ordered ScTe0.2Se0.8 [Immm, #71]
functional: r²SCAN
ωp: 4.76 eV
rms Fermi velocity ⟨v_F²⟩^(1/2): 5.44 ×10⁵ m/s
ρ0λ product: 12.6 ×10⁻¹⁶ Ω m²
smallest intraband plasma frequency: 4.35 eV
maximum plasma frequency: 5.33 eV
resistivity scaling figure of merit ρλ for the best axis: 10.3 ×10⁻¹⁶ Ω m²

Ca3AuSn3 [C2/m]
functional: r²SCAN
ωp: 2.59 eV
rms Fermi velocity ⟨v_F²⟩^(1/2): 5.34 ×10⁵ m/s
ρ0λ product: 41.0 ×10⁻¹⁶ Ω m²
smallest intraband plasma frequency: 1.75 eV
maximum plasma frequency: 3.55 eV
resistivity scaling figure of merit ρλ for the best axis: 24.0 ×10⁻¹⁶ Ω m²

intermetallic Ca2RhAg [P4/mmm, #123]
functional: r²SCAN
ωp: 4.22 eV
rms Fermi velocity ⟨v_F²⟩^(1/2): 6.78 ×10⁵ m/s
ρ0λ product: 19.9 ×10⁻¹⁶ Ω m²
smallest intraband plasma frequency: 4.22 eV
maximum plasma frequency: 4.23 eV
resistivity scaling figure of merit ρλ for the best axis: 19.0 ×10⁻¹⁶ Ω m²

intermetallic RuRh2PtGa4 [R-3m, #166]
functional: r²SCAN
ωp: 4.68 eV
rms Fermi velocity ⟨v_F²⟩^(1/2): 5.37 ×10⁵ m/s
ρ0λ product: 15.9 ×10⁻¹⁶ Ω m²
smallest intraband plasma frequency: 4.00 eV
maximum plasma frequency: 4.99 eV
resistivity scaling figure of merit ρλ for the best axis: 14.5 ×10⁻¹⁶ Ω m²

ordered HfTa0.5Nb2.5 [I4/mmm, #139]
functional: r²SCAN
ωp: 6.25 eV
rms Fermi velocity ⟨v_F²⟩^(1/2): 4.47 ×10⁵ m/s
ρ0λ product: 5.93 ×10⁻¹⁶ Ω m²
smallest intraband plasma frequency: 4.92 eV
maximum plasma frequency: 6.82 eV
resistivity scaling figure of merit ρλ for the best axis: 4.90 ×10⁻¹⁶ Ω m²

magnesium copper germanide (Mg3CuGe2) [Pnma, #62]
functional: r²SCAN
ωp: 3.44 eV
rms Fermi velocity ⟨v_F²⟩^(1/2): 5.00 ×10⁵ m/s
ρ0λ product: 22.0 ×10⁻¹⁶ Ω m²
smallest intraband plasma frequency: 2.93 eV
maximum plasma frequency: 4.27 eV
resistivity scaling figure of merit ρλ for the best axis: 15.5 ×10⁻¹⁶ Ω m²

intermetallic Zr5FeBi2 [Pbam, #55]
functional: r²SCAN
ωp: 1.95 eV
rms Fermi velocity ⟨v_F²⟩^(1/2): 2.41 ×10⁵ m/s
ρ0λ product: 33.8 ×10⁻¹⁶ Ω m²
smallest intraband plasma frequency: 1.85 eV
maximum plasma frequency: 2.08 eV
resistivity scaling figure of merit ρλ for the best axis: 30.8 ×10⁻¹⁶ Ω m²

nickel rhodium boride (NiRh3B2) [Ibam, #72]
functional: r²SCAN
ωp: 3.67 eV
rms Fermi velocity ⟨v_F²⟩^(1/2): 3.22 ×10⁵ m/s
ρ0λ product: 13.0 ×10⁻¹⁶ Ω m²
smallest intraband plasma frequency: 3.07 eV
maximum plasma frequency: 4.02 eV
resistivity scaling figure of merit ρλ for the best axis: 10.6 ×10⁻¹⁶ Ω m²

Zn11Ga17Al [Cm]
functional: r²SCAN
ωp: 4.57 eV
rms Fermi velocity ⟨v_F²⟩^(1/2): 6.64 ×10⁵ m/s
ρ0λ product: 16.8 ×10⁻¹⁶ Ω m²
smallest intraband plasma frequency: 4.39 eV
maximum plasma frequency: 4.68 eV
resistivity scaling figure of merit ρλ for the best axis: 16.0 ×10⁻¹⁶ Ω m²

intermetallic Ta2Sn [I4/mmm, #139]
functional: r²SCAN
ωp: 4.40 eV
rms Fermi velocity ⟨v_F²⟩^(1/2): 6.17 ×10⁵ m/s
ρ0λ product: 16.9 ×10⁻¹⁶ Ω m²
smallest intraband plasma frequency: 4.18 eV
maximum plasma frequency: 4.82 eV
resistivity scaling figure of merit ρλ for the best axis: 14.5 ×10⁻¹⁶ Ω m²

iron cobalt germanide (FeCo6Ge) [P-6m2, #187]
functional: r²SCAN
ωp: 4.58 eV
rms Fermi velocity ⟨v_F²⟩^(1/2): 2.95 ×10⁵ m/s
ρ0λ product: 10.9 ×10⁻¹⁶ Ω m²
smallest intraband plasma frequency: 4.30 eV
maximum plasma frequency: 5.10 eV
resistivity scaling figure of merit ρλ for the best axis: 8.84 ×10⁻¹⁶ Ω m²

6H-BaRuO3 [P63/mmc]
functional: r²SCAN
ωp: 1.54 eV
rms Fermi velocity ⟨v_F²⟩^(1/2): 2.30 ×10⁵ m/s
ρ0λ product: 51.4 ×10⁻¹⁶ Ω m²
smallest intraband plasma frequency: 1.24 eV
maximum plasma frequency: 2.01 eV
resistivity scaling figure of merit ρλ for the best axis: 32.0 ×10⁻¹⁶ Ω m²

Mn3Co20B6 [Fm-3m]
functional: r²SCAN
ωp: 2.32 eV
rms Fermi velocity ⟨v_F²⟩^(1/2): 1.70 ×10⁵ m/s
ρ0λ product: 19.4 ×10⁻¹⁶ Ω m²
transport spin polarisation: 53 %

intermetallic Sc2PtGa3 [P3m1, #156]
functional: r²SCAN
ωp: 2.98 eV
rms Fermi velocity ⟨v_F²⟩^(1/2): 3.35 ×10⁵ m/s
ρ0λ product: 20.4 ×10⁻¹⁶ Ω m²
smallest intraband plasma frequency: 2.53 eV
maximum plasma frequency: 3.19 eV
resistivity scaling figure of merit ρλ for the best axis: 18.0 ×10⁻¹⁶ Ω m²

intermetallic SrRhPt [Imma, #74]
functional: r²SCAN
ωp: 4.29 eV
rms Fermi velocity ⟨v_F²⟩^(1/2): 5.22 ×10⁵ m/s
ρ0λ product: 15.2 ×10⁻¹⁶ Ω m²
smallest intraband plasma frequency: 4.13 eV
maximum plasma frequency: 4.51 eV
resistivity scaling figure of merit ρλ for the best axis: 14.2 ×10⁻¹⁶ Ω m²

intermetallic Ta5Nb [Cmmm, #65]
functional: r²SCAN
ωp: 7.63 eV
rms Fermi velocity ⟨v_F²⟩^(1/2): 5.62 ×10⁵ m/s
ρ0λ product: 5.02 ×10⁻¹⁶ Ω m²
smallest intraband plasma frequency: 7.13 eV
maximum plasma frequency: 8.37 eV
resistivity scaling figure of merit ρλ for the best axis: 4.13 ×10⁻¹⁶ Ω m²

intermetallic MoAgZn2 [P4/mmm, #123]
functional: r²SCAN
ωp: 5.90 eV
rms Fermi velocity ⟨v_F²⟩^(1/2): 8.19 ×10⁵ m/s
ρ0λ product: 12.0 ×10⁻¹⁶ Ω m²
smallest intraband plasma frequency: 5.28 eV
maximum plasma frequency: 6.19 eV
resistivity scaling figure of merit ρλ for the best axis: 11.2 ×10⁻¹⁶ Ω m²

Sc6Sb2TeSe3 [C2/m, #12]
functional: r²SCAN
ωp: 3.03 eV
rms Fermi velocity ⟨v_F²⟩^(1/2): 4.08 ×10⁵ m/s
ρ0λ product: 23.2 ×10⁻¹⁶ Ω m²
smallest intraband plasma frequency: 2.60 eV
maximum plasma frequency: 3.49 eV
resistivity scaling figure of merit ρλ for the best axis: 18.3 ×10⁻¹⁶ Ω m²

intermetallic La3Ni3Bi4 [I-43d, #220]
functional: r²SCAN
ωp: 1.37 eV
rms Fermi velocity ⟨v_F²⟩^(1/2): 1.43 ×10⁵ m/s
ρ0λ product: 44.2 ×10⁻¹⁶ Ω m²

L12 zirconium trialuminide [Pm-3m, #221]
functional: r²SCAN
ωp: 6.89 eV
rms Fermi velocity ⟨v_F²⟩^(1/2): 8.81 ×10⁵ m/s
ρ0λ product: 9.70 ×10⁻¹⁶ Ω m²

nickel cobalt telluride (Ni3CoTe8) [C2/m, #12]
functional: r2SCAN+rVV10
ωp: 3.58 eV
rms Fermi velocity ⟨v_F²⟩^(1/2): 5.06 ×10⁵ m/s
ρ0λ product: 21.6 ×10⁻¹⁶ Ω m²
smallest intraband plasma frequency: 3.11 eV
maximum plasma frequency: 3.96 eV
resistivity scaling figure of merit ρλ for the best axis: 19.1 ×10⁻¹⁶ Ω m²

intermetallic Y2MgCo2 [Cmmm, #65]
functional: r²SCAN
ωp: 2.66 eV
rms Fermi velocity ⟨v_F²⟩^(1/2): 2.95 ×10⁵ m/s
ρ0λ product: 22.6 ×10⁻¹⁶ Ω m²
smallest intraband plasma frequency: 2.58 eV
maximum plasma frequency: 2.79 eV
resistivity scaling figure of merit ρλ for the best axis: 19.5 ×10⁻¹⁶ Ω m²

MgNbIrCu [F-43m]
functional: r²SCAN
ωp: 3.16 eV
rms Fermi velocity ⟨v_F²⟩^(1/2): 2.05 ×10⁵ m/s
ρ0λ product: 11.8 ×10⁻¹⁶ Ω m²
transport spin polarisation: -12 %

tantalum zinc carbide (Ta4ZnC3) [P6_3/mmc, #194]
functional: r²SCAN
ωp: 1.39 eV
rms Fermi velocity ⟨v_F²⟩^(1/2): 4.01 ×10⁵ m/s
ρ0λ product: 111 ×10⁻¹⁶ Ω m²
smallest intraband plasma frequency: 1.10 eV
maximum plasma frequency: 1.51 eV
resistivity scaling figure of merit ρλ for the best axis: 95.4 ×10⁻¹⁶ Ω m²

La5P4F [I4, #79]
functional: r2SCAN+rVV10
ωp: 3.34 eV
rms Fermi velocity ⟨v_F²⟩^(1/2): 5.82 ×10⁵ m/s
ρ0λ product: 25.9 ×10⁻¹⁶ Ω m²
smallest intraband plasma frequency: 3.12 eV
maximum plasma frequency: 3.75 eV
resistivity scaling figure of merit ρλ for the best axis: 21.0 ×10⁻¹⁶ Ω m²

hafnium cobalt boride (HfCo5B2) [Immm, #71]
functional: r²SCAN
ωp: 3.38 eV
rms Fermi velocity ⟨v_F²⟩^(1/2): 2.83 ×10⁵ m/s
ρ0λ product: 14.2 ×10⁻¹⁶ Ω m²
smallest intraband plasma frequency: 2.93 eV
maximum plasma frequency: 3.60 eV
resistivity scaling figure of merit ρλ for the best axis: 12.2 ×10⁻¹⁶ Ω m²

ZrZnAl [Imma]
functional: r²SCAN
ωp: 2.74 eV
rms Fermi velocity ⟨v_F²⟩^(1/2): 3.19 ×10⁵ m/s
ρ0λ product: 23.0 ×10⁻¹⁶ Ω m²
smallest intraband plasma frequency: 2.58 eV
maximum plasma frequency: 2.85 eV
resistivity scaling figure of merit ρλ for the best axis: 20.6 ×10⁻¹⁶ Ω m²

scandium zirconium indium boride (ScZr2InB) [P4/mmm, #123]
functional: r²SCAN
ωp: 2.87 eV
rms Fermi velocity ⟨v_F²⟩^(1/2): 3.59 ×10⁵ m/s
ρ0λ product: 21.6 ×10⁻¹⁶ Ω m²

intermetallic LaMg2Pd4Zn [R-3m, #166]
functional: r²SCAN
ωp: 4.44 eV
rms Fermi velocity ⟨v_F²⟩^(1/2): 4.97 ×10⁵ m/s
ρ0λ product: 13.7 ×10⁻¹⁶ Ω m²
smallest intraband plasma frequency: 4.40 eV
maximum plasma frequency: 4.45 eV
resistivity scaling figure of merit ρλ for the best axis: 13.7 ×10⁻¹⁶ Ω m²

holmium iron oxide (Ho2Fe2O7) [Fd-3m, #227]
functional: r2SCAN+U
ωp: 2.24 eV
rms Fermi velocity ⟨v_F²⟩^(1/2): 3.73 ×10⁵ m/s
ρ0λ product: 38.5 ×10⁻¹⁶ Ω m²
transport spin polarisation: 100 %

lithium vanadium telluride (LiVTe2) [C2/m, #12]
functional: r²SCAN
ωp: 1.76 eV
rms Fermi velocity ⟨v_F²⟩^(1/2): 2.98 ×10⁵ m/s
ρ0λ product: 52.3 ×10⁻¹⁶ Ω m²
smallest intraband plasma frequency: 1.01 eV
maximum plasma frequency: 2.09 eV
resistivity scaling figure of merit ρλ for the best axis: 37.1 ×10⁻¹⁶ Ω m²

intermetallic ErCd [Pm-3m, #221]
functional: r²SCAN
ωp: 4.68 eV
rms Fermi velocity ⟨v_F²⟩^(1/2): 5.33 ×10⁵ m/s
ρ0λ product: 12.3 ×10⁻¹⁶ Ω m²